| compound | symmetry | method | result |
|---|---|---|---|
| SrTcPH | No. 129 | r2SCAN | lightness (L*) 68; CIELAB red-green coordinate a* -8; b* value 2; C* 9 |
| orthorhombic perovskite NaSbO3 | - | r2SCAN | m_e*[100] 0.45 mₑ; m_e* along b 0.48 mₑ; m_e*[001] 0.55 mₑ |
| YCoRhSi2 | No. 119 | r2SCAN | formation enthalpy -0.96 eV/atom |
| La5Ni2Bi | No. 140 | r2SCAN | μ_0M_s 0.034 T; electron spin polarisation at ε_F 1 % |